First-principles data

## tetragonal potassium lithium manganese telluride KLiMnTe$_{2}$ [I-4m2, #119]
r2SCAN+rVV10 results
calculated density: 4.09 g/cm^3
cohesive energy: 3.23 eV/atom